DFT results

crystal	space group	case	method	result
Ag6ZnSi	Pmm2	In substituting for Zn, 1 in 4	PBE	unit-cell edge length a 2.967 Å; unit cell dimension b 9.253 Å; c-axis lattice parameter 5.083 Å; mean distance between the dopant and its 12 nearest neighbours 2.966 Å; ΔV/V (per-atom volumes) 2.002 %
cubic SrFeO3	-	La_Sr, doped with 25% lanthanum	PBEsol	electronic DOS in a window of about ±0.4 eV centered on the Fermi energy 0.272 states/eV per atom; spin polarization around the Fermi energy -36.52 %; net spin magnetization integrated over the cell 13.93 μ_B; largest local spin magnetic moment μ_spin 2.933 μ_B
Ba1 O2 Sr1	P4/mmm	-	r2SCAN	computed bandgap 2.63 eV
Al4TeSe2S	P3m1	neutral S vacancy, 32-atom cell	PBE+D3(BJ)	average displacement of first-nearest-neighbor atoms away from the defect site -0.210 Å; maximum change in position of a host atom 0.210 Å